DFT results

Task: estimate the r2SCAN meta-GGA result for Hf2NiRhCu2Al2 (P-4m2, No. 115).
Answer: L* 69, CIE 1976 a* coordinate 5, b* -3 and CIE 1976 a,b chroma 6

Task: estimate the r2SCAN meta-GGA result for Mg3Pd2Sn (Cmmm, No. 65).
Answer: density of states at the Fermi level with spin-orbit coupling 0.24 per eV per atom